DFT results

Formula, Symmetry, Functional, Computed band gap [eV]
GaIn₂P₃, P3̄m1, LDA, 0.00
AlN₃ScY, P3m1, GW (G0W0@PBE), 1.03